| formula | space group | system | functional | result |
|---|---|---|---|---|
| Ti3TaC2Ge2 | Pmm2, no. 25 | uniaxial [001] strain of -1.6% | DFT-r2SCAN | cell length a 3.062 Å; unit-cell edge length b 5.773 Å; lattice constant c 6.411 Å; crystal density 7.238 g cm⁻³; average nearest-neighbour interatomic distance 2.299 Å; shortest Ta–neighbor distance in the first coordination shell 2.234 Å |
| TaAg3SSe3 | R3m, no. 160 | - | DFT-r2SCAN | hole conductivity effective mass (directional harmonic mean) 0.693 m0 |
| Y2AlCo3 | R-3m | on the lattice of Y2FeCo3 | N12 | density of states within about 0.2 eV of the Fermi energy 0.955 states/eV per atom |
| Zn3Ag5 | P2/m, no. 10 | - | DFT-r2SCAN | elastic Debye temperature θD 229.9 K |